Compound & Case & Method & Remark & Result \\
\hline
polar orthorhombic HfO$_{2}$ whose cation sites are 6.25% Al and 3.12% Ce, with 1.56% of the O sites vacant to compensate & stress-free, Hf$_{29}$Al$_{2}$CeO$_{63}$ SQS supercell, one configuration & GGA-PBEsol & not checked against measurements & lattice constant a 5.226 Å; lattice constant b 5.014 Å; lattice constant c 5.032 Å \\
an isolated pair of neutral N and Se atoms & lowest electronic state found, classical scattering by the repulsive part of the potential, by centre-of-mass energy & scalar-relativistic r2SCAN & not checked against measurements & momentum-transfer cross section (at 100 eV) 2.46 Å²; momentum-transfer cross section (at 300 eV) 1.41 Å²; momentum-transfer cross section (at 1000 eV) 0.648 Å²; momentum-transfer cross section (at 3000 eV) 0.284 Å² \\
amorphous phase of InGaZnO$_{4}$ (270 K/ps quench) & Ga atom (bonded to 4 O; to 5 O without the defect; 2.38 Å from the defect) at interstitial H (charge +1; as a hydroxyl; nearest metals Zn at 2.2 Å, Ga at 2.4 Å, Zn at 2.6 Å, Zn at 2.7 Å and In at 2.7 Å) & HSE06 on r2SCAN geometries & such values missed their lab check; a learned potential made the glass; the sign means little, as η is near 1 & quadrupole coupling C_Q of ⁷¹Ga 16.9 MHz \\
the Σ7 (111) twist grain boundary in fcc Ir & - & RPBE & the same calculation in r2SCAN missed its lab check & grain boundary energy 0.813 J/m² \\
the aqueous cleavage of the Ga-N bond of GaCl2(H2O)-NH2 (a cluster model of GaN) by water & 3 further explicit waters, in pure water, hydrolysis & ωB97M-V/C-PCM//B3LYP-D4 & this method missed its lab check; the metal has fewer neighbors than in many solids, so may react far more easily than its film; the metal may hold too few waters; ωB97M-V's barriers on metals are below measured ones & Gibbs energy barrier at 25 °C (largest rise from the reactants or any minimum reached first) 44.1 kJ/mol; log10 of the Eyring rate per bond in s⁻¹ (25 °C, in pure water) 5.1 \\
gas-phase dissociative ionization e⁻ + TiCpCl3 → TiCpCl2 + Cl⁺ + 2 e⁻ & - & B2GP-PLYP-D3(BJ)//ωB97X-D3(BJ) & not checked against measurements & thermochemical threshold energy at 0 K 16.73 eV \\
gaseous VS2 & name: vanadium disulfide & PBE0-D3(BJ)//ωB97X-D3(BJ) & not checked against measurements & adiabatic ionization energy (the cation is rearranged) 7.37 eV; vertical electron affinity 2.39 eV; adiabatic electron affinity 2.69 eV \\
(101) surface of α-cristobalite SiO$_{2}$ bearing 2.4 trimethylsiloxy and 2.4 OH groups per square nanometer & C atom (in a molecule with no bond to the surface; bonded to 3 H and C; 3.3 Å above the adsorbate-free surface's top heavy atom) of intact adsorbed acetylacetone (enol), at a coverage of 0.61/nm² & r2SCAN ΔSCF on r2SCAN+rVV10 geometries & not checked against measurements; one of several forms of this termination; at best metastable, as a reacted form is lower & core-level C 1s binding-energy shift (relative to C bonded to 3 H and C in gaseous Hacac, 1.49 Å from its heavy neighbour) -0.13 eV; initial-state part of the C 1s shift (relative to C bonded to 3 H and C in gaseous Hacac, 1.49 Å from its heavy neighbour) 0.48 eV; final-state (screening) part of the C 1s shift (relative to C bonded to 3 H and C in gaseous Hacac, 1.49 Å from its heavy neighbour) -0.61 eV \\